Simulation summary

## Ti4CrWGa4 (space group P4/m)
r2SCAN results
calculated E_gap: 0.0 eV

## Ga2Ba3, (110)-cut slab, about 12 Å thick
r2SCAN results
calculated E_gap: 0.0 eV

## Ta5Mo2 (space group C2/m), (001) surface, 7.2 Å film
HSE06 results
calculated E_gap: 0.0 eV

## RhRu5Ta6 (100) (space group C2/m, No. 12), 12.5 Å film
HSE06 results
calculated E_gap: 0.0 eV

## α-rhombohedral B (10-11), 12.0 Å film
HSE06 results
calculated E_gap: 0.0 eV
experiment: bulk B (phase not stated): band gap = 1.6 eV (298 K, indirect)

## Zn2PdTa (110) (space group P4/mmm, No. 123), 8.1 Å film
HSE06 results
calculated E_gap: 0.0 eV

## Ti2CrCN2 (space group Immm)
HSE06 results
calculated E_gap: 0.0 eV

## ZrSHBr (space group R3m, No. 160)
vdW-DF3-opt1 results
calculated E_gap: 1.9 eV